| formula | space group | system | theory | remark | result |
|---|---|---|---|---|---|
| MgS2Zn | Pmc21 | S interstitial (S_i) | r²SCAN with HSE06 band edges | - | trap level E_t − E_v (+2/+1) 0.13 eV; trap depth E_c − E_t (+2/+1) 3.75 eV; trap level E_t − E_v (+1/0) 0.57 eV; trap depth E_c − E_t (+1/0) 3.31 eV; trap level E_t − E_v (0/−2) 3.03 eV; trap depth E_c − E_t (0/−2) 0.85 eV |
| chalcopyrite CdGeAs2 | I-42d | As on Ge's site | HSE06 | - | trap level E_t − E_v (+1/0) 0.52 eV; trap depth E_c − E_t (+1/0) 0.00 eV |
| HfAs8O18 | C2/c | O vacancy, site 8f at 0.05 0.46 0.15 | HSE06 | From another starting structure this defect rearranged the whole cell, so a lower form exists, its energies are upper limits, and its levels may be wrong | trap level E_t − E_v (+2/0) 1.30 eV; trap depth E_c − E_t (+2/0) 3.85 eV |
| N3Sc2Y | P-3m1 | Mg atom occupying an Y lattice site (MgY) | r²SCAN with HSE06 band edges | - | trap level E_t − E_v (0/−1) 0.00 eV; trap depth E_c − E_t (0/−1) 0.91 eV |